Simulation summary

PET-OMAD-S (machine-learned potential) predicts that RuAl2 in I4/mmm (+1.5% uniaxial strain along [001]) has an energy relative to the unstrained cell of 1.782 meV/atom and a uniaxial stress, positive in tension of 2.711 GPa.
DFT-r2SCAN gives indium titanium fluoride (In₂TiF₆) in No. 12 (under +1.5% shear between [001] and [010]) (remark: doubtful: it relaxed to a cell whose proportions differ from the given one's by over 8%) an energy relative to the unstrained cell of 0.048 meV/atom and a shear stress of 0.057 GPa.
DFT-r2SCAN predicts that Mg₃BN₃ in No. 123 (+2% isotropic strain within the (001) plane) has an energy relative to the unstrained cell of 7.031 meV/atom and a mean in-plane stress, positive in tension of 5.330 GPa.
DFT (LDA) gives SnGe₄Se₄Te in No. 160 (+0.75% isotropic strain within the (0001) plane) an energy relative to the unstrained cell of 0.863 meV/atom and a mean in-plane stress, positive in tension of 0.784 GPa.